AlEt₃ adsorbed on clean Al(111), coverage 0.91 per nm², intact; r²SCAN+rVV10; work function change upon adsorption: -0.03 eV
Al(Me-amd)I adsorbed on Al-terminated Ni2Al3(10-11), Me-amd: N,N'-dimethylacetamidinate; rev-vdW-DF2; ΔΦ upon adsorption (1 adsorbate per 1.21 nm²): 0.24 eV; ω<sub>max</sub> of the adsorbate (harmonic): 3007 cm-1